Calculated properties

According to r2SCAN, a Zn atom (bonded to 5 O; to 4 O without the defect; 2.49 Å from the defect) at interstitial H (charge +1; as a hydroxyl; nearest metals Zn at 2.5 Å, In at 2.7 Å, In at 2.8 Å, In at 2.8 Å and In at 3.4 Å) in amorphous multicomponent oxide with In, Ga and Zn cations in a mole ratio of 10:1:1 (remark: not checked against measurements; a learned potential made the glass; without the cell's charged background, about 0.2 eV higher per unit of positive charge; with the core hole its sign may differ) has an initial-state Zn 1s core-level binding energy shift relative to the Zn average in the defect-free film of 0.34 eV and a change in the atom's initial-state Zn 1s binding energy on introducing the defect of 0.28 eV.
At the PBEsol level, Na-In co-doped h-BN-like ZnO (16.7% Na, 16.7% In of cation sites), constrained to be planar (stress-free, one quasi-random Zn32Na8In8O48 cell) (remark: not checked against measurements) shows a relative energy with respect to the wurtzite phase of 42.6 meV per formula unit.
According to r2SCAN+rVV10//rev-vdW-DF2, RhF6 adsorbed on Rh(111) precovered with 23.8 B per nm² (1.01 nm² cell) (remark: the same calculation in rev-vdW-DF2 missed its lab check on clean surfaces; the surface itself rearranges; the layer rearranges into a lower form than its reference; an adsorbed state may be short-lived; the layer has a lower arrangement that the search missed; the slab's lower magnetic state isn't used) has an adsorption energy E$_{ads}$ (negative = bound) of -7.82 eV.
According to r2SCAN molecular dynamics, one impact of a neutral 25 eV Kr atom on m-HfO$_2$($\bar{1}$11) fluorinated to 18.3 F atoms/nm² (incident along the normal, on a line that passes 1.14 Å from F 1.0 Å above the top and 1.30 Å from Hf 0.5 Å below the top, slab at 0 K) (remark: not checked against measurements; the total energy wasn't well conserved; one trajectory, not a mean) has a kinetic energy E$_k$ of Kr after scattering from the surface of 3.39 eV and a ratio of outgoing to incoming kinetic energy for scattered krypton of 13.6 %.
At the ωB97M-V/C-PCM//B3LYP-D4 level, aqueous-phase Si–Si bond scission by water (aided by H$_3$PO$_4$) in the SiH$_2$(OH)-SiH$_3$ cluster model of Si (3 further explicit waters, etchant at 1 mol/L, direct path with no adduct) (remark: this method missed its lab check) shows a complexation free energy at 25 °C (reactant complex minus separated reactants) of 17.9 kJ mol⁻¹, a G(TS) − G(separated reactants) at 25 °C for forming Si-O, breaking Si-Si and transferring 3 H of 118.5 kJ mol⁻¹ and a relative Gibbs energy of the post-reaction complex (25 °C, separated reactants as zero) of -83.7 kJ mol⁻¹.
At the DD-PBE0 on r2SCAN geometries level, a single Ge impurity atom in glassy SiO$_2$ with 1 OH group to 6 Si (charge 0, mean over cells) (remark: not checked against measurements; the glass is a bond-switching model) shows a migration barrier over 10 Å from the lowest-energy site of 3.29 eV.
At the RPBE level, a single Sb adatom at a type-A step edge (square microfacet) of Ag(111) shows an adatom energy at the step bottom relative to the terrace of -0.677 eV.
At the RPBE level, W at the coincidence interface of Rh(111) with Ti(0001) (one solute atom per 1.00 nm², matched at 16:13 surface cells, rotated by 13.9°, Ti strained by 1.6% and 1.6%) (remark: the same calculation in r2SCAN missed its lab check; an idealized interface, with no sites tried inside the Ti; the conductor would break within itself first) shows a Rice-Wang embrittlement energy per solute atom, signed negative for embrittlers and positive for cohesion enhancers, solute ending up on the Ti fracture surface of 3.13 eV.
At the HISS level, near-interfacial V_O defect with one H atom added, a-SiO$_2$ on a-InGaZnO$_4$, model #2 (6.6 Å into the amorphous InGaZnO4 from interface 1) (remark: one site in one model; one charge is only metastable; the passivant doesn't stay bonded at the defect; the defect moves or rebonds away from this site; an unsure charge correction; its depth differs with its charge; the same calculation in HSE06 missed its lab check) shows an ε(+3/+2) − E$_{VBM}$, a-InGaZnO$_4$ of 5.87 eV.
At the r2SCAN on r2SCAN+rVV10 geometries level, a free-standing ($\bar{1}$11) slab of monoclinic (P21/c) Hf$_{0.5}$Zr$_{0.5}$O$_2$ with 6 cation layers (Hf and Zr in alternate planes, bare, doped with 1 Zn for Hf and 1 O vacancy per 44 Å² cell, dopants in the outermost cation layer) (remark: the same calculation in r2SCAN+rVV10 missed its lab check) shows an E$_{seg}$, energy with the dopant at the segregated site minus that with it at the film center of -1.782 eV per Zn.
At the HSE06 level, a pair made of Sc substituting for Si and vanadium substituting for Si in 4H-silicon carbide (on the quasi-cubic site of Si and the quasi-cubic site of Si, net spin 1 μB at charge +1 and 0 μB at charge 0, in a metastable form at charge 0) (remark: such energies were too low in their lab check) shows a vertical PL energy, conduction band electron captured by the defect at q = +1 of 2.60 eV and a vertical photoionisation energy for hole release from charge state +1 of 0.54 eV.
According to optB86b-vdW on r2SCAN geometries, vacancy-mediated In diffusion in Nb$_4$N$_3$ (I4/mmm) (on Nb's site, paired with a vacancy of Nb) (remark: the same calculation in r2SCAN missed its lab check) has a Q at fixed vacancy concentration of 3.14 eV.